Simulation summary

a-InGaZnO4, Zn atom (neighbours O at 1.90, 2.11, 2.12, 2.14 and 2.18 Å; nearest metal Ga at 2.82 Å), defect-free, quenched sample 2 / r2SCAN ΔSCF (remark: not checked against measurements; a learned potential made the glass) / core-level Zn 2p binding-energy shift (relative to its element's mean in the defect-free film) 0.00 eV